Simulation summary

1. KSbTe2 (Fd-3m): HSE06 hybrid DFT calculated Eg^dir 1.45 eV
2. Zr(SeO3)2 (zirconium selenite) (P21): r2SCAN meta-GGA electronic contribution to the dielectric constant 3.50, lowest zone-center optical phonon frequency 39 cm⁻¹, highest Γ-point phonon frequency including LO–TO splitting 937 cm⁻¹, mean polar phonon frequency 208 cm⁻¹
3. Br3Cl3Cs2Ge2 (P1): r2SCAN meta-GGA magnetic moment per atom 0.0 μB/atom
4. LiMgSbO4 (Imma), temperature: 300: Boltzmann equation in PET-MAD, on a structure that the potential relaxed and DFT didn't orientationally averaged κph at T = 300 K from the BTE with MLIP force constants 14.92 W/(m·K), largest eigenvalue of the κl tensor at 300 K (MLIP + BTE) 22.83 W/(m·K), lattice contribution to the thermal conductivity at 300 K, minimized over direction (Boltzmann equation, ML interatomic potential) 10.97 W/(m·K), ratio of maximum to minimum directional lattice thermal conductivity at 300 K from the Boltzmann transport equation with a machine learning interatomic potential 2.08, average lattice thermal conductivity without isotope scattering at 300 K from the Boltzmann transport equation with a machine-learned interatomic potential 15.22 W/(m·K), mode-averaged relative phonon linewidth ⟨Γ/ω⟩ (MLFF + BTE, 300 K) 1.2 %
5. TiNiPt2 (P4/mmm), element: Ni: r2SCAN, with a core hole mean Ni 2p3/2 BE (with core hole) 852.47 eV, range of Ni 2p3/2 core-level binding energies across sites 0.00 eV
6. Cd3K2Tl (R-3m), species: O2: r2SCAN meta-GGA energy release (−ΔE) on reactive uptake of O2 6.80 eV per molecule, gravimetric O2 uptake in the first step 0.8 %
7. Au4BaSn12 (Im-3): r2SCAN meta-GGA volume 27 Å³ per atom
8. BrHZn (P212121): G0W0@r2SCAN (with r2SCAN's spin-orbit coupling added) calculated lowest direct energy gap at the G0W0 level including spin–orbit interaction 6.37 eV, calculated direct QP gap minus fundamental QP gap (G_0W_0, SOC included) 0.17 eV
9. Br2InTl (Pmma): optB86b-vdW volume 33 Å³ per atom
10. H4V2Zr (Fd-3m), no spin: r2SCAN meta-GGA calculated VBM–CBM gap 0.0 eV
11. BiCdI2 (R-3m): rev-vdW-DF2 ρ 6.49 g cm⁻³, energy above the convex hull of competing phases 31 meV/atom
12. NiPY (I41md): r2SCAN, for the best-conducting or the mean polarisation lowest plasmon excitation energy (polarization-averaged or polarized along the best-conducting direction) 16.80 eV